DFT results

LAK gives As (Pm-3m) an electronic DOS in a window of about ±0.2 eV centered on the Fermi energy of 0.386 states/eV per atom and an avg. Fermi velocity vF of 16.80 10⁵ m/s.